compound  symmetry  case  method  Bader charge of the Zr atom (defect charge +1) [e]  Bader charge of the Zr atom (defect charge 0) [e]  Bader charge of the Zr atom (defect charge -1) [e]
cubic ordered Ga0.75Al0.25P  P-43m  zirconium-on-aluminum substitution (Zr_{Al}), an ordered alloy  DFT (r2SCAN)  1.89  1.70  1.52